Computed values

Crystal & System & Theory & Remark & Arrhenius activation energy of the reaction from the adsorbed state (250 °C) [eV] & Log10 of the rate constant of the reaction from the adsorbed state in s⁻¹ (250 °C) & Log10 of the reverse rate constant in s⁻¹ (250 °C) & Log10 of the reaction probability per collision (250 °C) \\
\hline
amino-functionalized HfO₂(001) (monoclinic phase, μ-NH₂ coverage 3.8/nm², μ-OH coverage 3.8/nm²) & reaction O-H* + Ru(EtCp)2 → O-Ru(EtCp)* + EtCpH (Ru(EtCp)2 = bis(ethylcyclopentadienyl)ruthenium), 1.06 nm² supercell, gas pressure 10 Pa & transition-state theory on ωB97M-V//r2SCAN+rVV10 & r2SCAN+rVV10 missed its lab check on sticking probabilities; a higher saddle may lie on the way; crowded by its periodic images; the slab has a lower form & 2.56 & -11.5 & 5.7 & -19.7 \\